DFT results

crystal & space group & theory & result \\
\hline
hexagonal Be2Cr & P63/mmc & r2SCAN & conduction-band effective mass 1.60 m_0 \\
Ba2SrBiO6 & R-3 & r2SCAN & density of states at the Fermi level 0.58 per eV per atom \\